First-principles data

Q: What does vdW-DF3-opt1 give for a substitutional Al impurity at the Zn site in RhPt$_{2}$Zn$_{4}$ (space group I4/mmm) (25% Al)?
A: The density of states within about 0.4 eV of the Fermi level is 0.259 states/eV per atom.

Task: estimate the PBEsol result for a substitutional Ag impurity at the Bi site in Bi$_{2}$S$_{3}$O$_{12}$ (space group C2/c) (1 in 4).
Answer: substitution energy 4.90 eV

Q: What does PBEsol give for a (11-20) slab of ScZrN$_{2}$ (space group R-3m) (4.8 Å film)?
A: The work function is 2.63 eV.

Task: estimate the WC result for a (110) slab of L10 FeNi (space group P4/mmm) (3.5 Å film).
Answer: calculated band gap 0.00 eV

Task: estimate the PBEsol result for Na2ThF6 (space group P-31m).
Answer: bulk modulus 39 GPa

Q: What does r2SCAN give for VCo8 (space group I4/mmm) (remark: doubtful)?
A: The transverse speed of sound in a polycrystal is 3.532 km/s and the elastic Debye temperature is 525.2 K.

Q: What does HSE06 give for ScZr$_{2}$Ni$_{2}$ (space group P4/mbm)?
A: The calculated band gap is 0.00 eV.

Q: What does MGGAC give for a substitutional P impurity at the O site (4-fold site) in Sr$_{3}$Sc$_{2}$O$_{5}$Te (space group P4/mmm) (5% P)?
A: The net spin moment of the cell is 1.006 μB and the largest spin moment on one atom is 0.226 μB.

Q: What does HSE06 give for a (11-20) slab of Cs$_{2}$K$_{2}$CdP$_{2}$ (space group R-3m) (11.5 Å film)?
A: The electron affinity is 1.76 eV.

Task: estimate the LDA result for a (110) slab of Fe$_{4}$PtNi (space group Pmmm) (6.2 Å film).
Answer: work function 4.99 eV

Task: estimate the rev-vdW-DF2 result for a (001) slab of ordered Si$_{0.5}$Sn$_{0.5}$ (space group Fmmm) (16.4 Å film, hydrogen-capped) (remark: doubtful).
Answer: work function 4.14 eV

Task: estimate the r2SCAN result for the (11-20) surface of Hf3Co2NiSi3 (space group P3m1) (5.9 Å film).
Answer: surface energy 1.98 J/m2